DFT results

[DD-PBE0] one H2O inserted into the amorphous InGaZnO4 network as either an intact molecule or a pair of hydroxyls, at a site beside a void where it rests at charge 0 as two hydroxyls, with O bonded to Zn at 1.92 Å, In at 2.11 Å, Zn at 2.24 Å, and O bonded to Ga at 1.96 Å, Zn at 2.17 Å, Ga at 2.20 Å (remark: a learned potential made the glass; not checked against measurements, and a related check on crystals missed; one site in one model): energy of two hydroxyls relative to the intact molecule = -0.53 eV